DFT results

lanthanum rhodium cobalt arsenide (La2RhCo3As4) (C222), point defect Si_As (site 1 of 3), 1 in 12 | r²SCAN | substitution energy E_sub: 0.35 eV
W-Mo-Rh-Al compound WMoRhAl5 (P4/mmm), point defect Zn_Al (next to 6 Al, 2 Mo, 2 Rh and 2 W), 1 in 20 | GGA-PBEsol | substitution energy E_sub: 0.56 eV
zirconium germanide (Zr5Ge3) (P6_3/mcm), point defect Sn_Ge, 1 in 12 | r²SCAN | substitution energy E_sub: 0.88 eV
Hf2Ti3N4 (P-3m1), P substituting for N (site 2 of 2), 1 in 16 | OFR2 (remark: doubtful: it includes the strain energy of another functional's geometry) | substitution energy E_sub: 3.75 eV
PdNiGe (P4/nmm), Ag substituting for Ge, 1 in 8 | SCAN (remark: doubtful: it includes the strain energy of another functional's geometry) | substitution energy E_sub: 2.32 eV
nickel gold selenide (Ni2AuSe3) (P-3m1), point defect Pd_Ni (6-fold site), 1 in 12 | GGA-PBEsol | substitution energy E_sub: -0.11 eV
La-Rh-In compound La2RhIn8 (Cmmm), point defect Sn_In (site 1 of 3), 1 in 24 | HSE | substitution energy E_sub: -0.11 eV
tin antimonide (SnSb3) (R-3m), point defect Si_Sb, 1 in 24 | vdW-DF-C09 (remark: doubtful: it includes the strain energy of another functional's geometry) | substitution energy E_sub: 0.65 eV